Cu2LiSc2 (#139); MACE-MPA-0 (machine-learned potential); elastic constant C44: 35.99 GPa; Poisson's ratio (Hill average): 0.265; longitudinal speed of sound in a polycrystal: 4.784 km/s; transverse speed of sound in a polycrystal: 2.706 km/s; elastic Debye temperature: 343.4 K
Al2STe2 (Imm2); HSEsol; electron effective mass: 0.35 m_e
Mo3Ta (#71); MACE-MPA-0 (machine-learned potential); formation energy: -0.1 eV/atom
ordered AlSe0.25S0.75 (#8); LDA; hole mass (harmonic mean over directions): 0.499 m_e
Ge3Se (#63); optB88-vdW; density of states within about 0.2 eV of the Fermi level: 0.456 states/eV per atom
ordered BeZn0.5Cd2.5S4 (#5); PBEsol; volume: 21 Å³/atom
Al8Au (#139), +0.75% (100) biaxial strain; r2SCAN; lattice constant c: 4.006 Å; density: 4.740 g/cm³; mean distance to the nearest neighbour: 2.811 Å; shortest distance from Al to its first shell of neighbours: 2.806 Å; longest distance from Al to its first shell of neighbours: 2.859 Å; strain normal to the (100) plane: -0.526 %
Magnéli phase V9O17, +0.75% (001) biaxial strain; LDA; magnetic moment: 0.4 μB/atom
ZnMoN2 (P-3m1); HISS (remark: doubtful: it includes the strain energy of another functional's geometry); energy relative to the P63/mmc order: 404.2 meV/atom
FePd7 (I4/mmm); PBEsol; magnetic moment: 0.7 μB/atom
MnNi12Ag3 (P4/mmm); HSE12s; theoretical band gap: 0.0 eV
Ti2MgHfAs2 (#107); PBEsol; elastic constant C44: 48.47 GPa; Poisson's ratio (Hill average): 0.333; longitudinal speed of sound in a polycrystal: 4.896 km/s; transverse speed of sound in a polycrystal: 2.450 km/s; elastic Debye temperature: 316.7 K
Fe5AlSi4 (P4/mmm); PBEsol; formation energy: -0.6 eV/atom
SnSi5Ge6 (C222); PET-OMat-S (machine-learned potential) (remark: without LO-TO splitting); highest zone-center phonon: 387 cm-1
TeS2 (tellurium disulfide) (#194); r2SCAN+D3(BJ); energy relative to the P212121 structure: 196.5 meV/atom
YNaPo2 (#166); PET-MAD-S 1.6 (machine-learned potential); formation energy: -1.3 eV/atom